DFT results

With r2SCAN on HSE06 geometries, we obtain for the B_{C}-O_{C} associate in 4H-silicon carbide (4H polytype, charge 0, spin 1/2, on the hexagonal site of C and the quasi-cubic site of C, about Cs symmetry, nucleus: B with 4 Si at 1.89 to 1.96 Å, part of the defect, 3.16 Å from the atom with the most spin) (remark: in a test radical the isotropic part was over 25% off the all-electron value) an a_iso(¹¹B) of -1.24 MHz and a ¹¹B anisotropic hyperfine constant b (A∥ = a + 2b) of 0.71 MHz. With PBEsol + non-self-consistent spin-orbit coupling on rescaled r2SCAN geometries, we obtain for cubic RhSi (rhodium silicide) (P213, cubic) (remark: not checked against measurements) a bulk Sharvin conductance per unit area in the [111] direction at 300 K of 0.101 ×10¹⁵ S/m².